Calculated properties

Compound	System	Functional	Remark	Core-level V 2p3/2 binding-energy shift (relative to V bonded to 4 O in gaseous VO(OiPr)3) [eV]
2×1-reconstructed Si(100) slab with both atoms of every dimer singly H-terminated	V atom (in C6H14O3V; bonded to 3 O, and to Si of the surface) of the adsorbed product of the step Si-H* + VO(OiPr)3 → Si-VO(OiPr)2* + iPrOH, at a coverage of 0.85/nm²	HSE06 ΔSCF on r2SCAN+rVV10 geometries	not checked against measurements; the product may have lower forms; less sure, as electrons probably drifted into a level that the hole pulls down; less sure for a transition metal in a compound	-2.40